r2SCAN+rVV10 gives R-3m CaCN2(01-12) on Fd-3m Si(110), fit 3 a work of separation of 0.830 J/m², a shortest distance across of 1.89 Å and an interface dipole of -3.32 eV.
r2SCAN+rVV10 predicts that a film of Fm-3m Au(111) on Pbam Ca2SnO4(010) (remark: this method failed a lab check: work of separation) has a work of separation of 1.01 J/m².
r2SCAN+rVV10 gives a film of Fm-3m Al(110) on P6/mmm YSi2(11-20) a work of separation of 1.33 J/m², a shortest distance across of 2.47 Å and a contact potential of 0.479 eV.
r2SCAN+rVV10 predicts that a film of F-43m LiZnP(110) on Fd-3m Si(110), lattice match 3 has a work of separation of 1.77 J/m², a shortest distance across of 2.30 Å and an interface dipole of -1.44 eV.